Compound & System & Functional & Remark & d_min(Ru–Al), adsorbate Ru to surface Al [Å] & Minimum Ru-Ru bond length between adsorbate and surface [Å] & d_min(O–Al), adsorbate O to surface Al [Å] & Largest Ru-O bond length inside the adsorbate [Å] \\
\hline
RuO4 adsorbed on the C2H5-precovered Al-terminated RuAl(100) surface (4.7 C2H5/nm²) & slab area 1.07 × 10⁻¹⁴ cm² per cell & rev-vdW-DF2 & the layer rearranges into a higher form than its reference, and a lower one may exist & 2.45 & 2.53 & 1.88 & 2.06 \\